Simulation summary

Task: estimate the HSE06 result for Ga$_{2}$Ag$_{2}$S$_{3}$Te in C2 (-0.75% biaxial strain in the (010) plane).
Answer: largest Ag–ligand distance in the first coordination shell 2.776 Å and ε$_{zz}$ (z normal to the (010) plane) 1.002 %

Q: What does r2SCAN give for Sn$_{2}$Sc$_{6}$SiTe$_{3}$ in C2/m (at 0.5 GPa)?
A: The lattice parameter a is 7.108 Å, the lattice constant b is 12.30 Å, the lattice constant c is 7.196 Å, the crystallographic density D$_{x}$ is 5.134 g/cc, the mean nearest-neighbour distance is 2.821 Å and the shortest bond length from Sn to its first coordination sphere is 2.875 Å.

Q: What does evGW0@r2SCAN give for B1 zinc monoxide?
A: The calculated electronic band gap is 2.75 eV.
Experimentally, ZnO (phase not stated) has a band gap of 3.4 eV (intrinsic, undoped).

Task: estimate the PBEsol result for CaNbO3 in Imma.
Answer: mean atomic volume 12.2 A^3/atom

Task: estimate the PBEsol result for D022 Ni$_{3}$W.
Answer: lowest zone-center optical phonon frequency (negative if imaginary) 183.6 cm⁻¹, basal-plane resistivity due to electron-phonon scattering at 300 K 16.06 μΩ cm, ρ$_{c}$ (phonon-limited, 300 K) 53.15 μΩ cm, electron-phonon coupling strength λ 0.371 and mean free path l$_{e}$ of conduction electrons at 300 K 5.551 nm

Task: estimate the r2SCAN result for KSrI3 in Cmcm (at 8 GPa).
Answer: crystallographic density D$_{x}$ 5.220 g/cc, mean nearest-neighbour distance 3.200 Å, shortest bond length from Sr to its first coordination sphere 3.091 Å, largest Sr–ligand distance in the first coordination shell 3.327 Å and relative change in volume ΔV/V$_{0}$ -27.03 %

Task: estimate the PBEsol result for InKO$_{2}$ in P$\bar{3}$m1.
Answer: static relative permittivity 11.1

Task: estimate the r2SCAN result for AgCu$_{3}$Nb$_{6}$ in Amm2 (-2.25% biaxial strain in the (010) plane).
Answer: electronic DOS in a window of about ±0.2 eV centered on the Fermi energy 0.554 states/eV per atom, elastic strain energy 16.00 meV atom⁻¹ and mean in-plane stress σ$_{∥}$ (positive = tensile) -7.304 GPa

Task: estimate the PBEsol result for Hf2V3Cr in R-3m.
Answer: lowest zone-center optical phonon frequency (negative if imaginary) 140.8 cm⁻¹

Q: What does r2SCAN give for Ga$_{2}$NbTi in P4/mmm?
A: The bulk resistivity at room temperature is 17.3 μΩ cm.

Task: estimate the PBEsol result for CdAgSeF in P4/nmm.
Answer: ΔE$_{f}$ -0.86 eV/atom

Task: estimate the rMS-RPBEl result for CoIrRuNb in Pmmm (+0.8% biaxial strain in the (001) plane).
Answer: electronic DOS in a window of about ±0.2 eV centered on the Fermi energy 0.762 states/eV per atom, mean carrier speed at the Fermi energy 4.206 10⁵ m/s, elastic strain energy 2.485 meV atom⁻¹ and mean in-plane stress σ$_{∥}$ (positive = tensile) 3.739 GPa

Task: estimate the GW (G0W0 from r2SCAN) result for ScGa2AlN4 in Amm2.
Answer: calculated minimum vertical band gap 4.061 eV

Task: estimate the LDA result for Hg$_{3}$Zn$_{2}$Te$_{5}$ in I$\bar{4}$m2.
Answer: mean atomic volume 30.9 A^3/atom

Task: estimate the PBEsol result for AuInGe in F-43m.
Answer: mean atomic volume 21.8 A^3/atom

Q: What does PET-OMat-S (machine-learned potential) give for In$_{2}$B$_{2}$N$_{3}$As in Pmm2?
A: The ΔE$_{f}$ is 0.06 eV/atom.